In2SeS (R3m) by PET-OMat-S+D3(BJ) (machine-learned potential) → G_Hill 13.92 GPa, modulus of elasticity (Hill average) 36.03 GPa, elastic stiffness constant C11 74.17 GPa, elastic stiffness constant C12 22.48 GPa, elastic stiffness constant C13 13.28 GPa, elastic stiffness constant C33 35.88 GPa
Zr2CaBaO6 (Cmcm) by rigid-ion Morse (force field) → G_Hill 91.96 GPa, modulus of elasticity (Hill average) 232.8 GPa, isotropic Poisson ratio (VRH) 0.266, isotropic aggregate VP 7.298 km s⁻¹, vt (polycrystal) 4.121 km s⁻¹, Debye temperature (elastic) 566.5 K
TiVHf2Si4 (Pm) by SevenNet-0 (machine-learned potential) → G_Hill 56.94 GPa, modulus of elasticity (Hill average) 151.4 GPa
Cs2BrI (P4/mmm) by BLYP → G_Hill 4.76 GPa, modulus of elasticity (Hill average) 12.29 GPa, elastic stiffness constant C11 15.88 GPa, elastic stiffness constant C12 9.29 GPa, elastic stiffness constant C13 3.82 GPa